Relaxed structures from a DFT study of the aqueous equilibrium [TaO(H3SiO4)(OH)3(H2O)]⁻ ⇌ [TaO(H2SiO4)(OH)3(H2O)]²⁻ + H⁺; ligand, in any protonation state: silicate

They can include metastable forms and fragments. Learned potentials proposed many of the starting structures.

A dissolved species (7 H, 9 O, 1 Si and 1 Ta atoms, charge -2, singlet), relaxed in B3LYP-D4 in a continuum of water:
18
pbc="F F F"
Ta 0.575 1.126 -0.788
O 1.515 -1.992 2.58
Si 0.419 -1.248 1.567
O 1.206 -0.234 0.536
O -0.397 -0.244 2.622
O -0.499 -2.273 0.767
O -0.903 -0.777 -1.279
O 1.754 2.43 -0.448
O -0.873 1.587 0.589
O 1.521 0.294 -2.339
O -0.665 2.012 -2.133
H 1.824 -2.861 2.288
H -0.706 0.539 2.109
H -0.826 -1.45 -0.499
H -1.838 -0.53 -1.333
H -1.799 1.512 0.32
H 1.077 -0.448 -2.774
H -1.384 2.556 -1.784

A dissolved species (7 H, 9 O, 1 Si and 1 Ta atoms, charge -2, singlet), relaxed in B3LYP-D4 in a continuum of water:
18
pbc="F F F"
Ta -0.133 0.906 0.734
O 1.438 -2.348 0.423
Si 0.82 -1.707 -0.968
O 0.777 -0.1 -0.821
O 1.714 -2.279 -2.223
O -0.704 -2.249 -1.281
O -0.66 2.429 -0.664
O 0.481 -0.311 1.955
O -1.382 1.761 2.068
O -1.78 -0.153 0.012
O 1.424 2.154 1.004
H 2.678 -2.253 -2.134
H -1.337 -1.604 -0.861
H -1.45 2.234 -1.187
H -1.951 2.459 1.713
H 1.41 2.951 0.455
H 1.203 -1.739 1.175
H -2.55 -0.15 0.598

A dissolved species (5 H, 8 O, 1 Si and 1 Ta atoms, charge -2, singlet), relaxed in B3LYP-D4 in a continuum of water:
15
pbc="F F F"
Ta -0.509 0.265 -1.166
O 1.278 0.759 -0.289
Si 1.049 0.12 1.21
O -0.438 -0.458 1.044
O 1.282 1.229 2.419
O 2.225 -0.971 1.627
O 0.449 -1.492 -1.636
O -2.23 -0.746 -1.358
O -1.47 1.846 -0.313
O -0.39 1.096 -2.757
H 2.291 -1.75 1.056
H 0.685 1.991 2.416
H -0.086 -2.13 -2.127
H -2.404 -1.464 -0.733
H -1.732 1.705 0.608

A dissolved species (9 H, 10 O, 1 Si and 1 Ta atoms, charge -2, singlet), relaxed in B3LYP-D4 in a continuum of water:
21
pbc="F F F"
Ta -0.424 0.875 0.552
O 0.87 -2.546 -0.152
Si 1.312 -1.327 -1.17
O 1.218 0.073 -0.378
O 0.331 -1.307 -2.502
O 2.85 -1.58 -1.692
O -2.122 1.517 1.429
O -0.755 -1.062 1.363
O 0.643 2.626 0.798
O 0.479 0.79 2.411
O -0.897 2.106 -1.032
O -1.559 -0.259 -0.841
H 0.218 -2.169 0.511
H -0.537 -0.944 -2.188
H 3.022 -2.32 -2.292
H -2.297 1.2 2.326
H -0.384 -1.063 2.258
H 0.488 3.196 0.032
H 0.911 1.637 2.591
H -1.496 1.623 -1.62
H -1.87 -1.066 -0.406

A dissolved species (7 H, 9 O, 1 Si and 1 Ta atoms, charge -2, singlet), relaxed in B3LYP-D4 in a continuum of water:
18
pbc="F F F"
Ta 0.389 -0.378 -1.201
O -0.1 1.232 -0.017
Si -0.416 1.275 1.567
O -1.762 0.372 1.867
O 0.901 0.714 2.383
O -0.663 2.781 2.185
O -1.142 -1.354 -0.013
O -1.143 0.122 -2.434
O 1.663 -0.9 0.382
O 0.571 -2.249 -1.963
O 1.699 0.36 -2.197
H -1.51 3.21 1.993
H 2.6 -0.822 0.155
H -1.717 -0.412 1.235
H 1.361 0.06 1.783
H 1.273 -2.35 -2.62
H -1.096 -2.313 0.102
H -0.909 0.652 -3.208

A dissolved species (7 H, 9 O, 1 Si and 1 Ta atoms, charge -2, singlet), relaxed in B3LYP-D4 in a continuum of water:
18
pbc="F F F"
Ta 0.769 0.087 0.726
O -1.977 -1.932 -0.817
Si -1.813 -0.42 -1.261
O -0.987 0.439 -0.11
O -0.939 -0.164 -2.661
O -3.251 0.35 -1.603
O 1.332 2.011 0.921
O 1.409 0.223 -1.212
O 2.597 -0.612 1.199
O 0.102 0.241 2.611
O 0.261 -1.828 0.738
H 0.006 -0.022 -2.424
H -4.021 0.023 -1.115
H -0.587 -2.023 0.244
H 2.342 0.031 -1.376
H 0.155 1.064 3.114
H 3.308 0.041 1.267
H 1.294 2.492 1.759

A dissolved species (5 H, 8 O, 1 Si and 1 Ta atoms, charge -2, singlet), relaxed in B3LYP-D4 in a continuum of water:
15
pbc="F F F"
Ta -0.613 -0.476 0.911
O 0.741 0.599 -2.787
Si 1.12 0.25 -1.209
O 0.431 1.23 -0.134
O 2.773 0.189 -1.224
O 0.545 -1.183 -0.676
O 0.971 -0.426 2.18
O -2.154 -0.027 -0.352
O -1.464 0.842 2.205
O -1.237 -2.085 1.417
H -0.185 0.827 -2.958
H 3.242 0.861 -1.74
H 1.03 -1.154 2.814
H -2.891 -0.653 -0.349
H -2.307 1.208 1.902

A dissolved species (5 H, 8 O, 1 Si and 1 Ta atoms, charge -2, singlet), relaxed in B3LYP-D4 in a continuum of water:
15
pbc="F F F"
Ta -0.702 -0.561 1.124
O 0.667 -0.5 -0.464
Si 0.931 0.899 -1.217
O -0.496 1.412 -1.88
O 2.059 0.875 -2.413
O 1.533 1.993 -0.136
O -0.175 -2.546 1.067
O 0.191 0.793 1.977
O -1.803 -1.124 2.722
O -2.008 0.161 0.056
H -1.238 1.059 -1.321
H 1.817 0.442 -3.245
H 1.175 1.767 0.76
H 0.416 -2.761 0.331
H -2.366 -1.907 2.639

A dissolved species with 12 outer waters (31 H, 21 O, 1 Si and 1 Ta atoms, charge -2, singlet), relaxed in B3LYP-D4 in a continuum of water:
54
pbc="F F F"
Ta 0.196 -0.683 -0.745
O 0.033 1.059 0.232
Si -0.511 1.719 1.595
O -1.507 0.657 2.348
O 0.761 2.137 2.558
O -1.313 3.126 1.302
O -1.167 -1.432 0.772
O -1.495 -0.269 -1.774
O 1.722 -1.145 0.577
O 0.232 -2.625 -1.313
O 1.303 -0.045 -2.063
H -2.255 3.008 0.994
H 2.214 -0.371 0.917
H -1.484 -0.218 1.844
H 1.646 1.89 2.179
H 0.91 -2.837 -1.974
H -0.733 -2.095 1.337
H -1.335 0.237 -2.592
O -3.835 2.667 0.485
H -3.884 1.755 0.089
H -4.432 2.642 1.248
O 0.331 4.104 -0.836
H -0.285 3.862 -0.11
H 0.598 5.015 -0.641
O 0.809 1.221 5.175
H 0.787 1.568 4.254
H 1.075 1.98 5.715
O 2.954 -2.048 -2.993
H 2.384 -1.283 -2.734
H 3.256 -2.399 -2.127
O 0.855 -2.876 2.445
H 1.253 -2.241 1.79
H 1.077 -3.753 2.101
O 2.511 2.312 -1.227
H 2.09 1.487 -1.576
H 1.762 2.932 -1.084
O 3.596 -2.841 -0.349
H 3.269 -3.734 -0.164
H 2.896 -2.232 0.019
O 2.993 1.345 1.271
H 3.899 1.525 1.565
H 2.907 1.747 0.364
O -2.216 -3.652 -2.007
H -2.144 -4.615 -1.938
H -1.317 -3.311 -1.76
O -3.908 0.266 -0.764
H -3.008 0.144 -1.175
H -4.042 -0.606 -0.333
O -0.141 1.242 -3.956
H 0.481 0.813 -3.311
H -0.187 2.166 -3.67
O -3.58 -2.393 0.184
H -3.326 -2.893 -0.62
H -2.694 -2.031 0.475

A dissolved species with 12 outer waters (31 H, 21 O, 1 Si and 1 Ta atoms, charge -2, singlet), relaxed in B3LYP-D4 in a continuum of water:
54
pbc="F F F"
Ta 0.484 -1.142 -0.902
O 0.508 0.744 -0.174
Si 0.14 1.574 1.157
O -0.785 0.6 2.119
O 1.48 2.062 1.979
O -0.664 2.975 0.858
O -1.091 -1.425 0.525
O -0.828 -0.454 -2.282
O 1.662 -1.74 0.678
O -0.023 -3.027 -1.416
O 1.971 -1.071 -1.994
H -1.522 2.846 0.363
H 2.573 -1.935 0.396
H -0.981 -0.272 1.649
H 2.016 1.284 2.292
H 0.534 -3.416 -2.115
H -1.268 -2.337 0.809
H -0.702 0.467 -2.597
O -3.327 -1.236 -2.715
H -2.371 -0.95 -2.62
H -3.686 -0.684 -3.425
O 2.479 -0.3 2.844
H 1.8 -0.324 3.551
H 2.125 -0.87 2.109
O 2.416 1.27 -3.212
H 2.769 1.082 -4.095
H 2.288 0.376 -2.786
O -1.499 4.125 3.292
H -1.25 3.762 2.412
H -2.321 3.665 3.522
O -3.432 -0.211 -0.104
H -2.581 -0.659 0.156
H -3.585 -0.541 -1.016
O 0.786 3.033 4.549
H 1.172 2.776 3.684
H -0.065 3.444 4.278
O 2.104 -3.32 -3.506
H 1.672 -3.138 -4.353
H 2.114 -2.447 -3.034
O 4.255 -1.857 -0.833
H 3.46 -1.556 -1.352
H 4.426 -2.757 -1.146
O -1.219 -4.42 0.548
H -0.778 -4.013 -0.244
H -2.091 -4.697 0.231
O -0.191 2.139 -3.175
H 0.764 1.89 -3.261
H -0.485 2.317 -4.081
O 0.262 0.194 4.643
H -0.21 0.254 3.779
H 0.463 1.135 4.83
O -2.938 2.431 -0.446
H -3.697 2.894 -0.06
H -3.13 1.461 -0.309

A dissolved species with 12 outer waters (31 H, 21 O, 1 Si and 1 Ta atoms, charge -2, singlet), relaxed in B3LYP-D4 in a continuum of water:
54
pbc="F F F"
Ta 0.147 1.218 0.127
O -0.2 -2.539 2.882
Si -0.875 -1.432 1.867
O 0.3 -0.472 1.216
O -1.76 -0.469 2.901
O -1.763 -2.071 0.697
O -1.01 -0.447 -1.22
O 1.121 2.339 1.126
O -1.643 1.508 0.971
O 1.6 0.693 -1.147
O -0.536 2.495 -1.361
H 0.253 -3.299 2.447
H -1.904 0.4 2.457
H -1.435 -1.099 -0.578
H -1.7 -0.073 -1.807
H -2.494 1.382 0.491
H 1.431 0.028 -1.828
H -1.083 3.206 -0.993
O 3.342 3.701 0.335
H 2.535 3.24 0.68
H 3.384 3.402 -0.604
O -0.809 -4.199 -0.574
H -1.225 -3.426 -0.086
H -0.262 -3.749 -1.253
O -2.535 1.283 -2.722
H -2.515 1.369 -3.686
H -1.778 1.821 -2.367
O 0.791 -2.428 -2.151
H 0.125 -1.733 -1.963
H 1.41 -2.362 -1.387
O -4.301 -1.507 0.416
H -3.332 -1.76 0.541
H -4.637 -2.109 -0.264
O 3.232 2.605 -2.222
H 2.525 3.12 -2.675
H 2.722 1.849 -1.838
O 0.924 3.82 -3.208
H 0.646 3.496 -4.077
H 0.373 3.311 -2.553
O -4.061 1.115 -0.358
H -4.187 0.157 -0.146
H -3.705 1.137 -1.269
O -0.826 -0.144 5.48
H -0.242 -0.902 5.627
H -1.15 -0.261 4.556
O 2.302 -2.196 0.207
H 1.681 -1.53 0.58
H 2.047 -3.033 0.646
O 5.489 2.592 1.62
H 6.135 3.307 1.713
H 4.72 3.008 1.153
O 1.056 -4.461 1.358
H 1.293 -5.365 1.613
H 0.382 -4.535 0.627

A dissolved species with 12 outer waters (31 H, 21 O, 1 Si and 1 Ta atoms, charge -2, singlet), relaxed in B3LYP-D4 in a continuum of water:
54
pbc="F F F"
Ta 0.215 0.855 0.07
O 1.579 -2.504 2.887
Si 0.206 -1.708 2.359
O 0.646 -0.322 1.619
O -0.587 -1.329 3.753
O -0.603 -2.666 1.354
O -0.5 -1.262 -0.79
O 0.784 2.456 0.664
O -1.671 0.994 0.762
O 1.95 0.321 -0.806
O -0.521 1.351 -1.776
H 1.766 -3.318 2.382
H -1.139 -0.507 3.707
H -0.633 -1.902 -0.003
H -1.326 -1.206 -1.312
H -2.419 0.429 0.466
H 2.011 -0.524 -1.291
H -0.71 2.307 -1.915
O -3.862 -0.561 -0.023
H -3.537 -0.628 -0.943
H -3.65 -1.426 0.406
O 2.897 2.055 -2.677
H 2.647 1.439 -1.939
H 2.264 1.786 -3.375
O -3.216 -2.844 1.365
H -3.437 -3.68 0.93
H -2.209 -2.812 1.388
O 1.607 -2.142 -2.308
H 0.767 -1.932 -1.835
H 1.487 -1.768 -3.194
O 3.883 -0.96 2.996
H 3.073 -1.52 2.972
H 4.374 -1.277 3.768
O 1.742 4.168 -1.257
H 2.2 3.511 -1.833
H 1.441 3.616 -0.493
O 0.76 0.843 -4.103
H 0.268 0.988 -3.25
H 0.236 1.306 -4.773
O -2.008 0.968 3.41
H -2.959 0.863 3.557
H -1.903 1.027 2.416
O -0.804 4.096 -2.258
H -0.799 4.248 -3.215
H 0.135 4.231 -1.971
O 1.105 -4.665 0.923
H 0.366 -3.997 1.021
H 0.783 -5.463 1.367
O -2.522 -0.291 -2.468
H -2.439 -0.572 -3.39
H -1.824 0.408 -2.322
O 1.365 2.907 3.289
H 1.161 2.764 2.33
H 1.561 3.853 3.358
